In3O3N (space group R3m) by r2SCAN meta-GGA => D_calc 6.87 g/cm³, decomposition energy (negative if stable) 75 meV atom⁻¹, cohesive energy 4.20 eV/atom
sulvanite-type Cu3TaS4 by r2SCAN meta-GGA => D_calc 5.01 g/cm³, decomposition energy (negative if stable) -64 meV atom⁻¹, cohesive energy 4.65 eV/atom